DFT results

## Re5S6Se4 [Cm]
r²SCAN+D3(BJ) results
ΔEf: -0.39 eV per atom

## AsF5ORb2 [I4mm]
DFT-PBEsol results
second-order elastic constant C33: 26.63 GPa
second-order elastic constant C44: 7.97 GPa
isotropic Poisson ratio (VRH): 0.310
longitudinal sound speed in the polycrystalline material: 2.740 km/s
vt (polycrystal): 1.439 km/s
Debye characteristic temperature from elastic data: 184.4 K

## La4O4Pb3Zr [I4mm]
DFT (LDA) results
density of states within about 0.4 eV of the Fermi energy: 0.444 states/eV per atom

## Ni2ScTi [P4/mmm]
v2-sregTM results
calculated bandgap energy: 0.00 eV

## GeSi6Sn [P-42m]
DFT-r2SCAN results
ΔEf: 0.08 eV per atom

## Al3NP2 [I-4m2]
DFT (LDA) results
remark: doubtful
hole eff. mass (directional harmonic avg.): 0.376 m0

## Al4GaInP6 [P3m1], -3% biaxial strain in the (0001) plane
DFT-PBEsol results
remark: without LO-TO splitting
highest optical phonon frequency at Γ: 486 cm⁻¹

## Rb2PdF2Br2 [Pmm2]
PET-MAD-S 1.6 (machine-learned potential) results
frequency of the lowest Γ-point optical mode (negative values denote imaginary frequencies): 55.99 cm⁻¹